First-principles data

Compound  System  Functional  Remark  Result
amorphous InGaZnO4 with a surface OH density of 6.9 nm⁻²  band of the N-H stretch of hydrogen-bonded NH bonded to C and Si (one mode per cell) at the reacting site before the step O-SiH2(NHtBu)* + H2O → O-SiH2(OH)* + tBuNH2 (earlier: SiH2(NHtBu)2 binds at O-H and loses NHtBu as tBuNH2), cell covering 1.2 square nanometres  r²SCAN+rVV10  such values missed their lab check in r2SCAN+rVV10; one small patch, and a learned potential made the glass  harmonic wavenumber 3323 cm-1; harmonic wavenumber with D in place of H 2429 cm-1
w-aluminium nitride  H_i–Ca_Al complex, charge 0, Cs symmetry, local vibrational mode: the highest of 3, mainly a stretch of N-H  RPBE at r²SCAN's lattice  -  harmonic wavenumber 3267 cm-1
uncovered (110) face of molybdenum  gain peak (mostly the antisymmetric deformation of CH3 bonded to C; the higher in wavenumber of 2 such) in the infrared difference spectrum (after less before, reacting groups only, field normal to the surface, 20 cm-1 line width) of the step SiH3(NiPr2) → SiH3* + NiPr2*, cell covering 1.1 square nanometres  r²SCAN+rVV10  such values missed their lab check in r2SCAN+rVV10; the product may have lower forms  harmonic wavenumber 1483 cm-1
4H-carborundum  P_C–Mg_Si complex, 4H polytype, charge 0, Cs but nearly C3v symmetry, local vibrational mode: the 2nd highest of 4, in a phonon gap  RPBE at r²SCAN's lattice  its lab check passed, but had no case like this  harmonic wavenumber 701 cm-1